rVV10 predicts that a 2D sheet of monoclinic ScOI (scandium oxyiodide) (C2/m, #12) (1 ML) has a calculated direct gap Eg,dir of 1.962 eV.
DFT (r2SCAN) predicts that a Te-for-P substitution (site 2 of 3) in monoclinic In6N2P3Sb (Pm, #6) (1 out of 6) has a length of lattice vector a of 5.740 Å, a cell length b of 4.083 Å, a lattice parameter c of 12.27 Å, a mean dopant-site bond length (CN = 4) of 2.835 Å and a relative change in mean atomic volume of 3.531 %.
DFT (r2SCAN) predicts that the neutral B vacancy in rhombohedral Ga2Al3BN6 (R3, #146) (calculated in a cell of 48 atoms) has a net μ_spin per cell of 3 μB and a maximum local spin moment of 0.539 μB.
DFT (r2SCAN) gives tetragonal FeNi5Ga2 (I4/mmm, #139) a density of states within about 0.2 eV of the Fermi energy of 0.682 states/eV per atom, a spin polarization near EF of -48.82 % and a maximum local spin moment of 3.264 μB.